Compound, Symmetry, Case, Functional, Result, experiment
tetragonal Hf₄MoPd, P4/mmm, -, PBE, ΔH_f -0.2 eV per atom, -
orthorhombic Sr₂Mg₃PdZn₄, Pmm2, -, PBEsol, magnetic moment 0.0 μB/atom, -
Bi2Te3-type indium sesquitelluride, R-3m, -, HSE06, calculated band-gap energy 0.0 eV, In2Te3 (F-43m): band gap 1.2 eV
hexagonal YIr₃Ga₂, P6/mmm, -, r2SCAN, maximum phonon frequency ω_max at the Gamma point (no NAC) 298 cm^-1; minimum optical vibrational frequency -39 cm^-1, -
orthorhombic NaCdP, Pnma, -, r2SCAN, m_h* along the heaviest direction 1.11 m_0; energy separation between the highest and second-highest valence bands at the VBM k-point 0.04 eV; smallest vertical gap to the next band up among states near the conduction band edge 0.42 eV; smallest energy separation to the next band among states near the valence band maximum 0.00 eV; splitting between the spin-up and spin-down conduction band minima 0.00 eV; depth of the highest opposite-spin valence state below the valence band maximum 0.00 eV, -
rhombohedral K₂TiWO₆, R3m, -, "r2SCAN, static, by perturbation theory", powder average of the second-order non-linear coefficient d at zero frequency 19.95 pm/V; maximum static SHG coefficient for parallel polarizations 25.56 pm/V, -
KMoO3, Pm-3m, -, PBEsol, volume 12 A^3/atom, -
hexagonal Re₂C, P6₃/mmc, -, PBEsol, "minimum directional plasma frequency 5.07 eV; highest Drude plasma frequency along any direction 8.04 eV; square root of the Fermi-surface average of v_F² 8.37 10⁵ m/s; bulk resistivity times mean free path, ρ_0λ 10.8 10⁻¹⁶ Ω m²; resistivity times electron mean free path along the axis where the product is smallest 6.6 10⁻¹⁶ Ω m²; ρ × λ (worst-case axis) 15.8 10⁻¹⁶ Ω m²", -
hexagonal RaGaAl, P-6m2, -, PBEsol, magnetic moment 0.0 μB/atom, -
BaAs, Fm-3m, -, "r2SCAN+rVV10, from the optical spectrum", conduction-electron plasma energy 3.16 eV, -
Ti₂TlC MAX phase, -, -, r2SCAN, crystal density 8.49 g/cm³; E_hull (compound itself excluded from the hull) -43 meV per atom; E_coh per atom 5.45 eV per atom; DOS at the Fermi level 0.28 per eV per atom, density 8.63 g/cm³ (theoretical density from lattice parameters)
orthorhombic RhBe₃, Pmmn, -, PBEsol, ΔH_f -0.5 eV per atom, -
LiYO2, R-3m, -, r2SCAN, magnetic moment 0.0 μB/atom, -
monoclinic LaLuAl₂O₆, P2₁/m, -, r2SCAN, shear elastic modulus 122 GPa; Young's modulus E 304 GPa, -
tetragonal BaNb₂O₅, I-4m2, -, "r2SCAN, for the best-conducting or the mean polarisation", E_pl of the lowest plasmon mode (best-conducting or average polarization) 2.25 eV, -
cubic sodium lanthanum disulfide (NaLaS₂), Fd-3m, temperature: 1200, "PET-MAD, by classical dynamics at 300 K", linear thermal expansivity at 300 K by molecular dynamics using a universal machine-learned force field 19.5 10⁻⁶/K, -